According to MACE-MPA-0 (machine-learned potential), the neutral Se vacancy (site 4 of 7) in BaAl₄Se₇ (Pc) (supercell size: 24 atoms, reference: pure elements) has a formation enthalpy of 2.94 eV.
According to GGA-PBEsol, a neutral Pt antisite on the Ge site (next to 1 Ni and 8 Pt) in Pt₅NiGe₃ (Cm) (supercell size: 27 atoms, reference: pure elements) has a formation enthalpy of 1.95 eV.
According to r²SCAN, the neutral N vacancy (site 1 of 3) in Zr₇C₂N₅ (P1̄) (supercell size: 28 atoms, reference: pure elements) has a formation enthalpy of 3.42 eV.
At the SG4 level, a neutral Al antisite on the Pt site in PtNi₃Al₄ (I4/mmm) (supercell size: 32 atoms, reference: pure elements) (remark: doubtful: it includes the strain energy of another functional's geometry) shows a formation enthalpy of 2.35 eV.